Computed values

FeSi-type OsSi (P2<sub>1</sub>3, no. 198) by r2SCAN+rVV10, corrected for spin-orbit coupling => calculated band-gap energy 0.29 eV; vs experiment: band gap 0.34 eV (cubic)
FeBaF<sub>4</sub> (Cmc2<sub>1</sub>, no. 36), using the r2SCAN+U-optimized structure by HSE06 (remark: on the structure from r²SCAN+U, of the electrons alone, at long wavelengths) => real part of the refractive index 1.54, optical anisotropy Δn 0.0362